Simulation summary

crystal	space group	system	functional	remark	result
zincblende AsGa	F-43m, no. 216	Zr substituting for Ga, overall spin moment 0 μB when the defect charge is +1, 1 μB when it is 0	HISS	such values missed their lab check	emission width at 0 K (electron capture at charge +1) 0.11 eV; emission width at 0 K (hole capture at charge 0) 0.11 eV
surface step CpAlCl2(a) → CpAlCl(a) + Cl(a) on a RuAl(110) slab terminated by both Al and Ru	-	-	harmonic transition-state theory on optB88-vdW//rev-vdW-DF2	the same calculation in rev-vdW-DF2 missed its lab check on barriers; an adsorbate's ring lies on the surface, and has nearly left its metal	log10 of the forward rate constant in s⁻¹ (200 °C) 9.7; log10 of the forward rate constant in s⁻¹ (300 °C) 10.4; log10 of the forward rate constant in s⁻¹ (400 °C) 10.9; log10 of the backward rate constant in s⁻¹ (300 °C, per site at unit coverages) 13.1
SiH3(NMe2) adsorbed on Ge(111), with one Cl on each top Ge atom	-	not dissociated, surface concentration 0.80E14 cm-2	RPBE-D3//r²SCAN+rVV10	not checked against measurements	adsorption energy (negative if bound) -0.35 eV
PtSi	Pnma	free-standing 1.17 nm diameter [100] nanowire, 40 atoms per repeat, as Pt20Si20	r2SCAN	not checked against measurements; partly reconstructed from the ideal cut	excess energy over the bulk crystal (0 K) 0.470 eV/atom; excess energy per nominal surface area (0 K) 1.46 J/m²
monoclinic HfO2	P21/c	Pd on Hf's site, charge -1, spin 1/2, about C1 symmetry, nucleus: O with 3 Hf at 2.14 to 2.25 Å and 1 Pd at 2.16 Å, 2.16 Å from the atom with the most spin	DD-PBE0 on HSE06 geometries	-	isotropic ¹⁷O hyperfine coupling a -10.5 MHz; axial ¹⁷O hyperfine coupling b (A∥ = a + 2b) -3.39 MHz; quadrupole coupling eQVzz/h of ¹⁷O -3.18 MHz; net spin on the atom (in its Voronoi cell) 0.016 electrons
orthorhombic Hf0.5Zr0.5O2 capacitor with TiN(111) electrodes	-	interstitial H (1.8 Å into the orthorhombic Hf0.5Zr0.5O2 from the electrode's outer plane that the polarization points away from; nearest its centre are H at 0.0 Å, Ti at 1.8 Å and Hf at 2.0 Å) in a stack	PBEsol on r²SCAN geometries	atoms' shifts narrowly missed their lab check; one small model of the interface; the stack's own moments are left out	initial-state O 1s binding-energy shift caused by the defect (one atom 2.9 Å from the defect's centre) -0.02 eV; initial-state N 1s binding-energy shift caused by the defect (one atom 3.2 Å from the defect's centre) 0.02 eV; initial-state Ti 2p binding-energy shift caused by the defect (one atom 3.2 Å from the defect's centre) -0.04 eV; initial-state Ti 2p binding-energy shift caused by the defect (mean over 2 atoms 3.4 Å from the defect's centre) 0.01 eV; initial-state N 1s binding-energy shift caused by the defect (one atom 3.4 Å from the defect's centre) -0.02 eV; initial-state Hf 4f binding-energy shift caused by the defect (one atom 3.5 Å from the defect's centre) 0.00 eV
Al3Sc	Pm-3m, no. 221	randomly distributed Zn_Al substitutional defects, 2.9 defects per 100 lattice sites, i.e. 4% of the Al sublattice	LDA on PBEsol geometries	-	density of states at the Fermi level 0.31 states/(eV atom)
OH-terminated α-cristobalite SiO2(101) with 4.9 single Si-OH groups per nm²	-	band of the O-H stretch of OH bonded to Si (2 modes per cell) at the reacting site after the step O-HfBr3* + H2O → O-HfBr2(OH)* + HBr (earlier: HfBr4 binds at O-H and loses Br as HBr), computational cell 1.6 nm² in area	PBEsol	not checked against measurements; the product may have lower forms	infrared intensity (per cell, field normal to the surface) 5.8 km/mol
the gas-phase ligand exchange WOCl4 + In(CH3)3 → WO(CH3)Cl3 + In(CH3)2Cl	-	-	ωB97X-D3(BJ)	-	W-C distance (new bond in the first product) 2.14 Å; W-C Mayer bond order (new bond in the first product) 1.02; Hirshfeld charge on the W in the first product 0.69 e; In-Cl distance (new bond in the second product) 2.36 Å; In-Cl Mayer bond order (new bond in the second product) 0.92; Hirshfeld charge on the In in the second product 0.62 e
Al3Zr	I4/mmm, no. 139	isolated 3.66 nm thick (001) slab, D0₂₃ structure, 25 atomic layers, Al-terminated on both faces with the cut 2.14 Å above the next Al/Zr layer, 300 K, current along [010]	PBEsol on rescaled r²SCAN geometries	not checked against measurements	ballistic conductance per width 21.3 G₀/nm; ballistic conductance per cross-sectional area 0.453 ×10¹⁵ S/m²; ratio to the bulk's ballistic conductance per area 1.02; ratio to the bulk's conductivity (at the same constant relaxation time) 0.950
TS of the protolysis Pt(OH)F5(g) + H2O(g) → Pt(OH)2F4(g) + HF(g)	-	S = 1 pathway, step 1 of 2	ωB97X-D3(BJ)	-	Pt-F distance (bond that the reaction breaks) 2.13 Å; Pt-F Mayer bond order (bond that the reaction breaks) 0.31; H-O distance (bond that the reaction breaks) 3.60 Å; H-O Mayer bond order (bond that the reaction breaks) 0.00; Pt-O distance (bond that the reaction forms) 3.93 Å; Pt-O Mayer bond order (bond that the reaction forms) 0.00
amorphous In-Zn oxide (In:Zn = 5:1)	-	O atom (bonded to 3 In and 1 Zn; 3.99 Å from the defect) at interstitial H (charge -1; as H on metal; nearest metals In at 1.9 Å, In at 1.9 Å, In at 3.2 Å, In at 3.2 Å and In at 3.5 Å)	HSE06 on r²SCAN geometries	such values missed their lab check; a learned potential made the glass; usually not the lowest form at this charge; includes a lasting rearrangement of the glass; the sign means little, as η is near 1	quadrupole coupling C_Q of ¹⁷O 1.05 MHz
WC	P-6m2	dissolved Ca, rich limits set by the pure elements or spontaneous vacancies, ignoring other compounds	r2SCAN	this method missed its lab check; may not be converged with the cell's size; this route is in doubt	equilibrium activation energy of diffusion by W vacancies, from its most stable site (W-rich) 9.38 eV; equilibrium activation energy of diffusion by W vacancies, from its most stable site (C-rich) 8.92 eV
SiO2 on (1-100)-oriented GaN	-	Ga atom (bonded to 1 O at 1.87 Å and 3 N at 1.92 to 2.07 Å; 2.7 Å from the defect's centre; 1.6 Å into the GaN from the interface) at an N vacancy with added 2 H (charge +1; 0.3 Å into the amorphous SiO2 from the interface) in a stack	HSE06	one small model of the interface; atoms move off their sites; a lower structure may be missing	intrinsic-atomic-orbital (IAO) charge of Ga (ground state) 0.94 e
interstitial oxygen near the interface between amorphous HfO2 and the underlying amorphous In2O3	-	3.1 Å inside a-HfO2 from interface 1, Hf coordination number 3 (q = 0) and 3 (q = -2)	HSE06	one site in one model; the defect moves or rebonds away from this site	net spin moment (charge state 0) 0.00 μB; length of the O atom's shortest bond, to Hf (charge state 0) 2.053 Å; intrinsic atomic orbital (IAO) charge of the O atom (charge state 0) -0.77 e
amorphous gallium zinc oxide with an atomic Ga:Zn ratio of 1:2	-	O atom (bonded to 2 Ga and 1 Zn; to 2 Ga and 2 Zn without the defect; 3.00 Å from the defect) at an O vacancy with one H 3.9 Å away (charge -1; as H on metal; the missing O was bonded to 1 Ga and 3 Zn; the metals nearest to the vacant site are Zn at 1.5 Å, Zn at 1.6 Å, Zn at 1.8 Å, Zn at 2.0 Å and Zn at 3.3 Å)	LAK on r²SCAN geometries	such values missed their lab check; a learned potential made the glass; metals trap two of the electrons, and in HSE06 such forms are almost never as stable as charge +1	quadrupole coupling C_Q of ¹⁷O 4.39 MHz